Computed values

According to SevenNet-l3i5 (machine-learned potential), CsAlTe2 in C2/c has an atomic volume of 44.1 Å3/atom. At the r2SCAN level, Hf4NbWAl6 in C2/m shows an atomic volume of 17.6 Å3/atom. At the rVV10 level, CoPtSe4 in P2/m shows an atomic volume of 20.2 Å3/atom. At the PBEsol level, ZrMoN2 in Amm2 shows an atomic volume of 10.9 Å3/atom. At the rVV10 level, Ni5SbTe2 in I4/mmm shows an atomic volume of 17.8 Å3/atom. At the PET-OMAD-S (machine-learned potential) level, ordered Sn0.5Ge0.5O2 in I-4m2 (under biaxial strain of +2% in the (001) plane) shows an atomic volume of 12.4 Å3/atom. At the PET-OMat-S (machine-learned potential) level, Ir2CuNi in I-4m2 shows an atomic volume of 13.0 Å3/atom. According to PET-MAD-S 1.6+D3(BJ) (machine-learned potential), KLiSnS2 in C2/m (at 3 GPa) has an atomic volume of 22.7 Å3/atom. According to r2SCAN+SOC, MoVN in P3m1 has an atomic volume of 11.4 Å3/atom. At the PET-OMat-S (machine-learned potential) level, Zr2TiPtSi4 in Pm shows an atomic volume of 16.3 Å3/atom. At the r2SCAN level, Ta10AgAu in C2/m shows an atomic volume of 17.8 Å3/atom. At the r2SCAN level, V2GaC in P63/mmc shows an atomic volume of 11.8 Å3/atom.